When Pt substituted at the Ti position in non-crystalline Ti42C17N41 (mean over sites) is calculated with PBEsol on r2SCAN geometries (remark: not checked against measurements; a learned potential made the glass; some hops differ from the host atom's; only 2 sites gave a value; sites were chosen for an easy hop of the host's atom), the defect-pair binding energy with a neighbouring V_Ti (positive: attractive, negative: repulsive) is 0.35 eV and the vacancy-hop activation energy relative to Ti self-diffusion (migration barrier difference minus binding energy) is -0.78 eV.
When Au on Ti's site in amorphous Ti42Si8N50 (mean over sites) is calculated with r²SCAN (remark: not checked against measurements; a learned potential made the glass; some hops don't start from their lowest state; only 1 site gave a value; sites were chosen for an easy hop of the host's atom), the defect-pair binding energy with a neighbouring V_Ti (positive: attractive, negative: repulsive) is -0.54 eV.
When Ge substituted at the Ti position in non-crystalline TiB2 (mean over sites) is calculated with RPBE on r2SCAN geometries (remark: not checked against measurements; a learned potential made the glass; some hops differ from the host atom's; sites were chosen for an easy hop of the host's atom), the defect-pair binding energy with a neighbouring V_Ti (positive: attractive, negative: repulsive) is 0.20 eV.
We ran RPBE on r2SCAN geometries on Sb substituted at the Ti position in non-crystalline Ru50Ti50 (mean over sites) (remark: not checked against measurements; a learned potential made the glass; only 1 site gave a value; sites were chosen for an easy hop of the host's atom) and found that its defect-pair binding energy with a neighbouring V_Ti (positive: attractive, negative: repulsive) is 0.33 eV and its E_m into a neighbouring V_Ti is 0.65 eV.
When In substituted at the Ti position in non-crystalline TiB2 (mean over sites) is calculated with RPBE on r2SCAN geometries (remark: not checked against measurements; a learned potential made the glass; some hops differ from the host atom's; sites were chosen for an easy hop of the host's atom), the defect-pair binding energy with a neighbouring V_Ti (positive: attractive, negative: repulsive) is 0.39 eV and the vacancy-hop activation energy relative to Ti self-diffusion (migration barrier difference minus binding energy) is -1.32 eV.
We ran PBEsol on r2SCAN geometries on Li substituted at the Ti position in non-crystalline Ti42C17N41 (mean over sites) (remark: not checked against measurements; a learned potential made the glass; only 1 site gave a value; sites were chosen for an easy hop of the host's atom) and found that its defect-pair binding energy with a neighbouring V_Ti (positive: attractive, negative: repulsive) is 0.36 eV and its vacancy-hop activation energy relative to Ti self-diffusion (migration barrier difference minus binding energy) is -1.14 eV.
When Y substituted at the Ti position in non-crystalline TiB2 (mean over sites) is calculated with r²SCAN (remark: not checked against measurements; a learned potential made the glass; sites were chosen for an easy hop of the host's atom), the defect-pair binding energy with a neighbouring V_Ti (positive: attractive, negative: repulsive) is 0.62 eV and the vacancy-hop activation energy relative to Ti self-diffusion (migration barrier difference minus binding energy) is -1.31 eV.